We ran RPBE on an ordered substitutional alloy with Zr occupying 1/16 of the Ru sites in elemental ruthenium (Ru) [P63/mmc, No. 194] (neutral Ru15Zr cell of symmetry P-6m2, in tension along [0001], other stresses relaxed) and found that its true axial stress σ_t under 15% tensile strain is 29.2 GPa and its true axial stress σ_t under 17.5% tensile strain is 28.2 GPa.
When the recoil ejection of Cu from the surface of clean Cu(111) surface after addition of 13.7 Cl/nm² (kick along the outward normal to the Cu atom, which has 4 Cu-Cl bonds to the surface and lies 1.10 Å below the highest atom, 0.66 nm² cell at 0 K) is calculated with PBEsol on r²SCAN geometries (remark: the same calculation in r2SCAN missed its lab check on differences between elements' cohesive energies), the neutral Cu removal energy at frozen geometry is 5.26 eV.
We ran harmonic transition-state theory on optB88-vdW//rev-vdW-DF2 on the dissociation of adsorbed SiH2I2 into adsorbed SiH2I and I on PF3-precovered Ni/Si-terminated NiSi(111) (2.6 PF3/nm²) (1.16 nm² cell) (remark: the same calculation in rev-vdW-DF2 missed its lab check on clean surfaces' barriers; it may split as it lands; the layer rearranges into a higher form than its reference, and a lower one may exist) and found that its log10(k_f/s⁻¹) at 200 °C is 7.7, its log10(k_f/s⁻¹) at 300 °C is 8.6 and its log10(k_f/s⁻¹) at 400 °C is 9.3.
When interstitial Mg at the perfect basal screw dislocation in AlN [P63mc] (Burgers vector 1/3⟨11-20⟩, line along ⟨11-20⟩, core structure: shuffle set, in the middle of a six-membered ring, one defect per 12.4 Å of line) is calculated with r2SCAN (remark: this method missed its lab check in Si; the core shifts or is rebuilt, so it depends on the defects' spacing), the E_b to the dislocation (E_b > 0 attractive), E_F − E_VBM = 0.28 eV is 1.51 eV and the E_b to the dislocation (E_b > 0 attractive), E_F − E_VBM = 4.6 eV is 6.22 eV.
When the reaction Ti-O + HCl → Ti-Cl + H-O of one molecule with one Ti-O bond in a-TiO2 (at one 2.03 Å bond picked as typical, with the attacked Ti bonded to 6 O, and the leaving O to 3 Ti at angles of 107° and 118° to the bond) is calculated with r²SCAN+rVV10 (remark: this method missed its lab check on reaction energies; a learned potential made the glass; other bonds change too; the search is unsure in glasses with a metal; the molecule splits at another bond first), the Gibbs energy of reaction Δ_rG (25 °C, all partial pressures 1 bar) is 1.85 eV, the Gibbs energy of reaction Δ_rG (400 °C, all partial pressures 1 bar) is 2.47 eV and the Gibbs energy of reaction Δ_rG (900 °C, all partial pressures 1 bar) is 3.28 eV.
When vanadium replacing silicon in 3C-carborundum (net spin 1 μB at charge 0 and 2 μB at charge -1) is calculated with DD-r²SCAN (remark: such values missed their lab check), the PL band width W(0 K) for hole capture by the -1 state is 0.42 eV.
When a shorted capacitor of polar (Pca21) Hf0.5Zr0.5O2 (001) between Ta-ended TaN(111) electrodes (8 cation planes thick, ordered alloy, rock-salt TaN strained to fit the film, abrupt single-domain model, polarization counted from cubic fluorite, with 1/2 O removed and 1/2 F added for each outermost cation at its top interface, at the bottom electrode) is calculated with PBEsol with a finer k-mesh on r²SCAN+rVV10 geometries (remark: the same calculation in r2SCAN+rVV10 missed its lab check; an electrode reconstructed; includes any change in the interface's bonding), the change in electron barrier height on polarisation reversal (pointing away from the electrode minus towards it) is -0.83 eV.
We ran binary-encounter-Bethe (BEB) theory on G0W0 levels//ωB97X-D3(BJ) on gaseous SnF4(thf) (name: tetrafluoro(tetrahydrofuran)tin) (remark: not checked against measurements) and found that its Maxwell-averaged electron ionisation rate coefficient ⟨σv⟩ at T_e = 2 eV is 1e-16 m³/s, its Maxwell-averaged electron ionisation rate coefficient ⟨σv⟩ at T_e = 3 eV is 1.4e-15 m³/s, its Maxwell-averaged electron ionisation rate coefficient ⟨σv⟩ at T_e = 5 eV is 1.4e-14 m³/s and its Maxwell-averaged electron ionisation rate coefficient ⟨σv⟩ at T_e = 10 eV is 9.6e-14 m³/s.
When the reaction Ni(CO)4(g) + 9 AlH(CH3)2(g) → NiAl3(s) + 6 Al(CH3)3(g) + 4 CO(g) + 9/2 H2(g) is calculated with ωB97M(2) with measured sublimation enthalpies and rev-vdW-DF2's formation energy of the solid (remark: the same calculation in ωB97M-V missed its lab check), the ΔH_rxn(298 K) is -1.35 eV.
When an extra Ag atom in hydrogenated amorphous silicon carbide (SiC:H) with 42% H (charge +1, mean over cells) is calculated with PBEsol on r²SCAN geometries (remark: not checked against measurements; the glass is a bond-switching model), the migration barrier over 10 Å from the lowest-energy site is 0.92 eV.
We ran r²SCAN+rVV10 on the band of the antisymmetric Mo-O stretch of O bonded to Hf and Mo (one mode per cell) at the reacting site after the step O-MoO2Cl* + H2O → O-MoO2(OH)* + HCl (earlier: MoO2Cl2 binds at O-H and loses Cl as HCl) on hydroxyl-terminated monoclinic HfO2(-111) with 2.3 terminal and 2.3 bridged OH per nm² (1.3 nm² cell) (remark: the product may have lower forms) and found that its average interatomic distance in the bonds that stretch is 1.789 Å and its longitudinal interatomic force constant (Cartesian IFC) of the bond is 28.7 eV/Å².
When an O atom (bonded to 3 In and 1 Zn; 3.96 Å from the defect) at an O vacancy (charge +2; the missing O was bonded to 4 In; nearest metals In at 1.7 Å, In at 2.5 Å, In at 2.7 Å, In at 2.7 Å and Zn at 3.5 Å) in amorphous indium zinc oxide with an atomic In:Zn ratio of 1:1 is calculated with r2SCAN (remark: not checked against measurements; a learned potential made the glass; the structure isn't a minimum in HSE06; without the cell's charged background, about 0.2 eV higher per unit of positive charge; with the core hole its sign may differ), the initial-state O 1s core-level binding energy shift relative to the O average in the defect-free film is 0.68 eV and the initial-state O 1s core-level shift (CLS) from the same atom's binding energy in the pristine structure is 0.33 eV.
We ran PBEsol ΔSCF on HSE06 geometries on a Hf atom (bonded to 6 O at 1.98 to 2.44 Å; 2.5 Å from the defect's centre; 1.3 Å into the amorphous HfO2 from the SiO2/HfO2 interface nearest the channel's upper face) at an O vacancy (charge 0; 0.1 Å into the amorphous HfO2 from the SiO2/HfO2 interface nearest the channel's upper face) in a stack of HfO2/SiO2/Si(001) (remark: atoms' shifts narrowly missed their lab check; one small model of the interface; includes a wider rearrangement of the stack; atoms move off their sites; a final state kept from drawing electrons into an empty level; the frozen core made Hf's shifts 21% too large in test molecules) and found that its hafnium 4f binding energy minus its average over the interior of the amorphous HfO2 lacking the defect is 0.24 eV, its Hf 4f core-level shift in the initial-state approximation, relative to the average for atoms inside the amorphous HfO2 in the absence of the defect is 0.27 eV and its final-state contribution to the Hf 4f core-level shift relative to the mean line inside defect-free amorphous HfO2 is -0.03 eV.
When a complex of an interstitial fluorine atom and gallium replacing indium (F_i–Ga_In) in bixbyite indium sesquioxide (in its lowest form at each charge) is calculated with r2SCAN (remark: not checked against measurements), the Ω_rel at q = 0 is -0.9 Å³.
When a Ga atom (bonded to 4 O; 3.43 Å from the defect) at interstitial H (charge +1; as a hydroxyl; nearest metals Ga at 2.4 Å, Ga at 2.4 Å, Ga at 2.4 Å, In at 2.8 Å and In at 2.9 Å) in amorphous indium gallium oxide with an atomic In:Ga ratio of 2:1 is calculated with LAK on r²SCAN geometries (remark: such values missed their lab check; a learned potential made the glass), the ⁷¹Ga C_Q is 14.6 MHz.
When monoclinic (P21/c) Hf0.5Zr0.5O2 with Pr on 18.8% of the cation sites and compensating vacancies on 4.69% of the O sites (stress-free, one quasi-random Hf13Zr13Pr6O61 cell) is calculated with HSE06 (remark: the monoclinic phase is strongly distorted), the direction-averaged clamped-strain static permittivity is 19.7, the lowest principal clamped static permittivity ε^S is 16.8, the ε_2^S (static, ε_1^S ≤ ε_2^S ≤ ε_3^S, principal values) is 19.6 and the maximum principal static dielectric constant, strain-clamped is 22.6.
When the TS for the homogeneous vapor-phase exchange of ligands that converts IrF6 and Ga(CH3)3 into Ir(CH3)F5 and Ga(CH3)2F (quartet path, step 2 of 2) is calculated with ωB97X-D3(BJ), the magnitude of the imaginary wavenumber is 210 cm⁻¹, the length of the extra fluorine-gallium bond connecting the two reaction partners is 2.04 Å, the MBO of the extra F–Ga bond between the two reactants is 0.32, the sum of Hirshfeld charges on the atoms of the first reactant is -0.37 e and the summed atomic spin populations Σρ_spin of the reactant 1 fragment is 2.32.
When a Zn atom (bonded to 4 O; 3.61 Å from the defect) at interstitial H (charge -1; as H on metal; nearest metals Zn at 1.8 Å, In at 1.9 Å, Zn at 2.3 Å, Zn at 2.9 Å and In at 3.5 Å) in amorphous indium zinc oxide with an atomic In:Zn ratio of 2:1 is calculated with LAK on r²SCAN geometries (remark: such values missed their lab check; a learned potential made the glass; usually not the lowest form at this charge; the sign means little, as η is near 1), the ⁶⁷Zn NMR quadrupolar coupling parameter C_Q is -20.7 MHz.
We ran DD-PBE0 on HSE06 geometries on sodium replacing aluminum (Na_Al) in alpha-aluminium oxide (charge +1, spin 3/2, about C3 symmetry, nucleus: Na with 6 O at 2.12 to 2.23 Å, part of the defect, 2.12 Å from the atom with the most spin) (remark: the ground state is unsure; the isotropic part lacks core polarization) and found that its isotropic hyperfine constant A_iso of ²³Na is 13.8 MHz and its axial component (A∥ − A_iso)/2 of the sodium-23 hyperfine tensor is -1.12 MHz.
When zirconium diffusion via vacancies in platinum dialuminide (PtAl2) [Fm-3m, No. 225] (on Al's site, paired with a vacancy of Al) is calculated with optB86b-vdW on r²SCAN geometries (remark: the same calculation in r2SCAN missed its lab check), the diffusion activation energy at constant vacancy concentration is 0.76 eV.
We ran HISS on N substituting for O near the SiO2/GaN interfaces on both polar faces (1.3 Å into the amorphous SiO2 from interface 1, the Ga face, (0001), of GaN against SiO2, at a site bonded to 1 Ga + 1 Si) (remark: one site in one model; shallow levels aren't counted; includes a wider rearrangement of the stack) and found that its equilibrium charge state with E_F = E_VBM of GaN is 3 e and its q(E_F = E_CBM), GaN is -1 e.
We ran HSE06 ΔSCF on r²SCAN+rVV10 geometries on a Ta atom (bonded to 5 N, and to O of the surface) of intact adsorbed Ta(NMe2)5 on dried amorphous SiO2 surface with strained, exposed Si and a free OH density of 1.4 nm⁻² (coverage 0.69 per nm²) (remark: not checked against measurements; one small patch, and a learned potential made the glass; the surface is metastable, as it has a lower form; at best metastable, as a reacted form is lower; less sure for a transition metal in a compound) and found that its Ta 4f7/2 binding-energy shift from the gas-phase Ta(NMe2)5 reference (Ta bonded to 5 N) is 2.03 eV.
We ran HSE06//r²SCAN+rVV10 on H-passivated Ge(110), one H per top Ge, with 4.4 nm⁻² O added by adsorption (1.36 nm² cell) (remark: r2SCAN+rVV10 missed its lab check on level shifts) and found that its highest occupied energy level in the top half of the slab with respect to vacuum is -5.42 eV and its LUMO level of the upper half of the slab relative to vacuum is -4.01 eV.
We ran r²SCAN on HSE06 geometries on C on N's site next to C on N's site in BN [F-43m] (charge -1, spin 1/2, about C2v symmetry, nucleus: N with 4 B at 1.56 to 1.59 Å, 2.58 Å from the atom with the most spin, mean of 2 alike) (remark: in a test radical the isotropic part was over 25% off the all-electron value) and found that its isotropic part of the nitrogen-14 hyperfine tensor is 8.22 MHz and its ¹⁴N dipolar HFCC A_dip (A∥ = A_iso + 2A_dip) is 2.33 MHz.
We ran HSE06 on a complex of iron replacing gallium and beryllium replacing gallium (Fe_Ga–Be_Ga) in gallium mononitride (GaN) (in its lowest form at each charge) (remark: not checked against measurements) and found that its minimum principal component of the elastic dipole tensor for q = 0 (positive = expansive) is -7.1 eV, its second-largest principal component of the elastic dipole tensor for charge state 0 (positive if the defect expands the lattice) is -5.6 eV and its largest principal value of the elastic dipole tensor in charge state 0 (positive for lattice expansion) is -2.2 eV.
When one triplet O2 molecule in a-Hf2Si2O5N2 (at one cell's bottleneck, in a ring of 2 Hf, 4 Si, 2 N and 4 O atoms, centred 1.84 Å from the nearest atom of the undisturbed glass, closest contact O to O 2.32 Å, at the transition state) is calculated with r²SCAN+rVV10 (remark: a learned potential made the glass; the search can miss sites where the gas takes an electron or reacts; for the intact gas, which may also react with the glass), the net charge of the molecule from Bader analysis is -0.19 e, the fraction of the gas-phase spin moment remaining localized on the molecule is 0.91, the bond length r of the molecule is 1.237 Å, the max. glass-atom displacement is 0.61 Å and the energy cost of deforming the glass is 1.11 eV.
We ran DD-r²SCAN on a complex of phosphorus replacing silicon and phosphorus replacing silicon (P_Si–P_Si) in hafnium(IV) silicate (HfSiO4) [I41/amd, No. 141] (in its lowest form at each charge) (remark: the pair may not be bound; not checked against measurements) and found that its (2+/0) defect level above the top of the valence band is 6.41 eV, its pressure dependence of the (+2/0) level above E_V, d(E_T − E_V)/dP is 17 meV/GPa and its pressure coefficient of the energy separation from the (+2/0) level up to the CBM is 7 meV/GPa.
When the gas-phase oxidative-addition pathway from CoH(PF3)3 + SiH2Cl2 to CoH(SiH2Cl)Cl(PF3)3 is calculated with ωB97X-D3(BJ) (remark: an atom bridges the metal and another atom in the product), the ΔS_r(T = 298 K, P = 1 bar) is -190.0 J/(mol K) and the change in zero-point energy on reaction is 7.6 kJ mol⁻¹.
When the intermediate in the aqueous cleavage of the Si-H bond of Si-H on the dimer of a nine-atom cage cut from Si(100) and capped with H (a cluster model of silicon) by OH⁻ with N(CH3)4⁺ (3 further explicit waters, etchant at 1 mol/L, its parts already together, associative path; at this point: adduct) is calculated with B3LYP-D4/C-PCM, the internuclear distance of the scissile Si–H bond to the leaving group is 1.496 Å, the Si-O bond length (entering group) is 1.853 Å and the angle θ between the newly formed bond and the bond to the leaving group (LG) is 91 deg.
When a Ga atom (bonded to 5 O; 2.53 Å from the defect) at interstitial H (charge +1; as a hydroxyl; nearest metals Ga at 2.4 Å, Ga at 2.5 Å, Ga at 2.9 Å, Ga at 3.0 Å and Ga at 3.0 Å) in amorphous gallium zinc oxide with an atomic Ga:Zn ratio of 5:1 is calculated with HSE06 on r²SCAN geometries (remark: such values missed their lab check; a learned potential made the glass), the ⁷¹Ga C_Q is -13.0 MHz.
We ran ωB97X-D3(BJ) on the reactant complex (RC) of the protolysis Ti(NH2)3Cl(g) + NH3(g) → Ti(NH2)4(g) + HCl(g) (singlet) and found that its r_Ti–Cl (bond cleaved in the reaction) is 2.30 Å, its Ti-Cl Mayer bond order (bond broken by the reaction) is 0.88, its r_H–N (bond cleaved in the reaction) is 1.01 Å, its H-N Mayer bond order (bond broken by the reaction) is 0.97, its d(Ti–N) for the bond formed by the reaction is 2.35 Å and its bond order (Mayer) of the Ti–N bond formed on going from reactants to products is 0.29.
When interstitial molybdenum diffusion in zircon (ZrSiO4) (path: the lowest for long-range travel along one line, charge +2) is calculated with r2SCAN (remark: the supercell may bias an open shell's anisotropy; not checked against measurements), the ΔP_min, lowest principal value of the transition-state elastic dipole tensor less the orientational average of the ground-state one (P > 0 for expansion) is -3.7 eV, the ΔP_2 (ΔP_1 ≤ ΔP_2 ≤ ΔP_3), principal values of the saddle-point elastic dipole minus the orientation-averaged ground-state dipole, positive = expansive is 3.2 eV and the ΔP_max, largest principal elastic dipole of the transition state after subtracting the orientation-averaged ground-state dipole (positive for dilatation of the crystal) is 9.5 eV.